Calculated properties

crystal; case; theory; remark; q for E_VBM ≤ EF ≤ E_CBM in a-InGaZn₄O₇ [e]
an O vacancy with added F near the interface of amorphous HfO2 on amorphous InGaZn4O7; 0.6 Å into the amorphous InGaZn4O7 from interface 1; r²SCAN; "one site in one model; shallow levels aren't counted"; 1